Computed values

crystal	method	remark	theoretical Tauc gap [eV]	refractive index at 633 nm
non-crystalline Si–B–Al–O–N (28.7 at.% Si, 4.4 at.% B, 3.7 at.% Al, 50.6 at.% O and 12.6 at.% N)	r2SCAN with HSE06's shift	a learned potential made the glass	6.24	1.580